DFT results

TiIrCo4 in F-43m / DFT-LDA / mean density of states in a window of roughly ±0.2 eV centred on E_F: 1.462 states/eV per atom / degree of spin polarisation around E_F: -51.73 % / largest single-site spin moment (m_max): 1.356 Bohr magnetons
MoGeAs in #153 / r2SCAN+rVV10 / mean density of states in a window of roughly ±0.2 eV centred on E_F: 0.656 states/eV per atom
MnCo2Ge in Fm-3m, at 10 GPa / AM05 / mean density of states in a window of roughly ±0.2 eV centred on E_F: 0.310 states/eV per atom / mean Fermi speed: 5.170 10⁵ m/s / degree of spin polarisation around E_F: 87.99 % / largest single-site spin moment (m_max): 2.933 Bohr magnetons [lab value: MnCo2Ge (Fm-3m) at ambient pressure: ordered moment = 3.61 μB (for Mn, spin moment, neutron scattering)]
Ni2FeTe4 in #12, +3% biaxial strain in the (001) plane / BLYP / mean density of states in a window of roughly ±0.2 eV centred on E_F: 0.879 states/eV per atom
Ca2PtAu in P4/mmm / TM (remark: doubtful) / mean density of states in a window of roughly ±0.2 eV centred on E_F: 0.403 states/eV per atom
Pt3TeS2Se3 in #8 / HSE06+D3(BJ) / mean density of states in a window of roughly ±0.2 eV centred on E_F: 0.127 states/eV per atom
ZnPd3Ag2 in #123 / r2SCAN+rVV10 / mean density of states in a window of roughly ±0.2 eV centred on E_F: 0.288 states/eV per atom
Sn2InAu in #99 / DFT (PBEsol) / mean density of states in a window of roughly ±0.2 eV centred on E_F: 0.427 states/eV per atom / G_Hill: 9.38 GPa / polycrystalline Young's modulus (Hill): 26.88 GPa / C11: 74.02 GPa / C12: 59.31 GPa / C13: 62.73 GPa
ZnRhHf4 in #123, +2% biaxial strain in the (001) plane / optB86b-vdW / mean density of states in a window of roughly ±0.2 eV centred on E_F: 0.618 states/eV per atom / strain-induced change in total energy: 7.954 meV atom⁻¹ / average in-plane stress (σ_xx + σ_yy)/2 (tensile > 0): 3.572 GPa
ZnRh2Hf in #123 / r2SCAN meta-GGA / mean density of states in a window of roughly ±0.2 eV centred on E_F: 0.142 states/eV per atom / direction-averaged ω_p: 2.920 eV / ω_p (basal plane): 2.836 eV / ω_p ∥ c: 3.081 eV / orientation-averaged ρλ product: 37.81 10⁻¹⁶ Ω m² / ρ_0λ within the basal plane: 41.10 10⁻¹⁶ Ω m²
Ta2MoSe4Te2 in P3m1, -3.6% uniaxial strain along [11-20] / MS1 / mean density of states in a window of roughly ±0.2 eV centred on E_F: 0.595 states/eV per atom
Ni8MoCr in #83 / r2SCAN+SOC / mean density of states in a window of roughly ±0.2 eV centred on E_F: 1.104 states/eV per atom
Zn2InBaGe in #44 / HSEsol / mean density of states in a window of roughly ±0.2 eV centred on E_F: 0.197 states/eV per atom
NiCaSiGe2 in #107 / DFT (PBEsol) / mean density of states in a window of roughly ±0.2 eV centred on E_F: 0.317 states/eV per atom / G_Hill: 42.63 GPa / polycrystalline Young's modulus (Hill): 111.1 GPa / C11: 137.3 GPa / C12: 68.25 GPa / C13: 72.09 GPa
HgLaSbO in #129 / SCAN+rVV10 / mean density of states in a window of roughly ±0.2 eV centred on E_F: 0.092 states/eV per atom
Cu3Pd2Ba in #191 / DFT-LDA / mean density of states in a window of roughly ±0.2 eV centred on E_F: 0.297 states/eV per atom